Simulation summary

Compound	Space group	System	Theory	Remark	Result
NbAl3	I4/mmm	D022 structure, under a constant hydrostatic pressure of 4 GPa, in tension along [100], other stresses relaxed, stress and strain counted from the hydrostatic state	GGA-PBEsol	-	true tensile stress at 13.8% strain 23.5 GPa; true tensile stress at 14.4% strain 23.6 GPa
monoclinic hafnium oxide	P2_1/c	pair made of a C atom occupying an O lattice site and a Sc atom occupying a Hf lattice site, charge 0, spin 1/2, on the O site with 3 Hf at a mean 2.08 Å, about C1 symmetry, nucleus: Sc with 6 O at 2.11 to 2.22 Å and 1 C at 2.29 Å, part of the defect, 2.29 Å from the atom with the most spin	HSE06 hybrid DFT	transition-metal guests' couplings missed their lab check	⁴⁵Sc principal hyperfine coupling constant (smallest in magnitude) 5.06 MHz; intermediate-magnitude principal value of the ⁴⁵Sc hyperfine tensor 6.64 MHz; largest-magnitude principal value of the ⁴⁵Sc hyperfine tensor 15.1 MHz; core spin-polarisation part of the isotropic HFCC of scandium-45 -0.79 MHz
β-gallium oxide	-	pair made of a Zr atom occupying a Ga lattice site and a vacant O site, on the Ga site with 6 O neighbours at a mean 2.00 Å and the O site with 4 Ga neighbours at a mean 2.01 Å, net spin 1 μB at charge +2 and 0 μB at charge +1, in a metastable form at charge +2 and +1	HISS + one-dimensional multiphonon theory with HSE06 coupling	one charge is never the lowest (negative U); the pair isn't bound at some charges; from an extrapolated curve; such values missed their lab check badly, and real capture can be far faster	electron trapping cross-section at 300 K, direct multiphonon mechanism, trap charge +2 before capture 9.4e-15 cm²
bare TiN(100)	-	Si atom (in Cl2Si; bonded to 2 Cl, and to N and Ti of the surface) of the adsorbed product of the step SiCl3* → SiCl2* + Cl* (earlier: Si2Cl6 dissociates at its bond to SiCl3; SiCl3 = trichlorosilyl), coverage 0.86 per nm²	PBEsol ΔSCF on r²SCAN+rVV10 geometries	its lab check passed, but had no case like this; the program warned about the relaxation's electronic state; the product may have lower forms	Si 2p3/2 core-level binding energy (CLBE, Fermi-level reference, aligned to one measured peak) 101.10 eV
RuSi	Pm-3m	Pt migration by the vacancy mechanism, on Ru's site, paired with a vacancy of Ru, rich limits set by the pure elements or spontaneous vacancies, ignoring other compounds	r2SCAN meta-GGA	this method missed its lab check; may not be converged with the cell's size; an upper bound; diffusion in real samples may be far faster	Q with thermal equilibrium vacancies (Ru-rich limit) 4.58 eV; Q with thermal equilibrium vacancies (Si-rich limit) 4.32 eV
[Hf(C6H4NO2)(OH)3(H2O)2] species in an aqueous medium	-	capped octahedral, singlet, ligand bound by 1 carboxyl O and 1 ring N; ligand, in any protonation state: picolinate	B3LYP-D4/C-PCM with 12 explicit outer waters	-	average distance from hafnium to the coordinated carboxyl oxygen 2.225 angstrom; mean hafnium–ring nitrogen bond length 2.408 angstrom; mean Hf–O(hydroxido) bond length 2.066 angstrom; mean Hf–O(water) bond distance 2.303 angstrom; hydrogen-bond number N_HB (donor: solute, acceptor: outer waters) 6; n_HB accepted from outer-shell waters 7
Al6Re intermetallic	Cmcm	stoichiometric crystal	r²SCAN + transition-state theory with r²SCAN vibrations	this method missed its lab check on diffusion in compounds; a lower path may exist	Arrhenius activation energy of the b-axis net-transport diffusion coefficient (not the tracer one) of Re at 300 °C 4.13 eV; log10 D_Re (cm²/s) at 100 °C, ∥ b, net transport, not tracer -54.0; log10 D_Re (cm²/s) at 300 °C, ∥ b, net transport, not tracer -34.5; log10 D_Re (cm²/s) at 400 °C, ∥ b, net transport, not tracer -29.2; pre-exponential factor of the net-transport (non-tracer) diffusion coefficient of Re along the b axis 60 cm²/s; V_a of D_Re parallel to the b-axis (net-transport diffusivity, not tracer) -0.95 atomic volumes
zinc-blende GaP	F-43m	Mg on Ga's site next to O on P's site, charge -1, Cs symmetry	r2SCAN meta-GGA	-	average O–Ga bond length (2 bonds of the defect O, 64-site supercell, single k-point) 1.945 angstrom; d(Mg–O) at the defect (64-atom host supercell, 1 k-point) 2.005 angstrom; total spin magnetic moment 1 μ_B
HCOOH* dissociation to COOH* and H* on the Ir(111) surface with 1.9 preadsorbed EtCp ligands per nm²	-	1.61 nm² cell	optB88-vdW//rev-vdW-DF2	the same calculation in rev-vdW-DF2 missed its lab check on clean surfaces' barriers; it binds differently on the clean surface; the clean surface's cell may differ in width	transition-state energy relative to that on the clean surface, both referenced to the gas phase -0.05 eV
Mo(110)/a-Al2O3/Mo(110)	-	Al atom (bonded to 3 O at 1.82 to 1.86 Å and 3 Mo at 2.78 to 3.00 Å; 2.3 Å into the amorphous Al2O3 from the electrode's outer plane) in a stack	PBEsol ΔSCF on r²SCAN geometries	atoms' shifts narrowly missed their lab check; one small model of the interface; the stack has a lower, rebuilt form; the shift's zero is unsure by a few tenths of an eV; the frozen core made Al's shifts 12% off in test molecules	E_B − ⟨E_B⟩ for Al 2p (average taken in amorphous Al2O3, 3–5.5 Å from the metal) -1.06 eV; Al 2p binding energy shift due to initial-state effects, relative to the mean over Al atoms in the amorphous Al2O3 lying 3 to 5.5 Å from the metal -0.15 eV; ΔBE(Al 2p) from final-state screening (vs. a-Al2O3 average at 3–5.5 Å from the metal) -0.91 eV
alpha-quartz silica	-	Cd atom occupying a Si lattice site, charge +2, spin 2, about C2 symmetry, nucleus: O with 2 Si at 1.59 to 1.63 Å, 2.49 Å from the atom with the most spin, mean of 2 alike	r²SCAN on HSE06 geometries	a lower, rearranged state exists; the ground state is unsure; in a test radical the isotropic part was over 25% off the all-electron value	isotropic hyperfine interaction with the oxygen-17 nucleus -3.04 MHz; anisotropic part b of the ¹⁷O hyperfine interaction (A∥ = a_iso + 2b) -4.00 MHz
silicon in-diffusion at Rh(111)	-	1.8 Si atoms/nm², from its most stable site on the surface to that 2.15 to 4.3 Å deep	rev-vdW-DF2	not checked against measurements; the saddle leads to a state with a displaced host atom	overall activation energy (no ZPE) 3.28 eV; ZPE correction to E_a 0 eV
7-cation-layer free-standing (0001) slab of hexagonal wurtzite GaN (P63mc)	-	2×2 cell, with 3 × (OH⁻ added on the positive face and H⁺ added on the negative face), doped with 1 Sc for Ga per 35 Å² cell, dopants in the outermost cation layer at the polarization's negative face	LDA on r²SCAN+rVV10 geometries	not checked against measurements	solution energy (taking up rock-salt ScN and giving off wurtzite GaN) 1.275 eV per Sc
Si4O5N2/Si(001)	-	Si dangling bond (backed by three Si, a centre of the Pb family) with added SH near the interface, 0.9 Å into the Si from interface 1	r2SCAN meta-GGA	one site in one model; the site was built around H, so may be tight; a lower structure may be missing; not checked against measurements	passivation reaction energy (negative if exothermic) exchanging atoms with orthorhombic S8 and H2 molecules (Fermi level at mid-gap of Si) 0.22 eV; reaction energy for passivation by H2S with release of 1/2 H2 (E_F at Si mid-gap, negative = exothermic) 0.50 eV
O vacancy in the interfacial region between Al2O3 and the In-terminated InAs(001) substrate	-	0.4 Å into the amorphous Al2O3 from interface 1, the upper cation-terminated (001) face of InAs against Al2O3, total charge 0, reaction: the O vacancy + H2 → 2 H on its cations	HISS	one path at one site in one model; the H2 is bound to the site; an end point may not be fully relaxed; may include a change elsewhere in the stack; the reactants have a lower arrangement; not checked against measurements	forward activation energy 0.19 eV; E_FS − E_IS -0.95 eV
Ga replacing Si near the interface of Si3N4 on the polar Al0.25Ga0.75N surfaces	-	1.9 Å into the amorphous Si3N4 from interface 1, the metal face, (0001), of Al0.25Ga0.75N against Si3N4, at a site bonded to 4 N, Fermi level at the VBM of Al0.25Ga0.75N, against α-Ga and Si	HSE06 hybrid DFT	one site in one model; includes a wider rearrangement of the stack; the defect moves or rebonds away from this site; a hybrid's energy for a metal is a doubtful reference; not checked against measurements	formation energy for a defect charge of +1 1.61 eV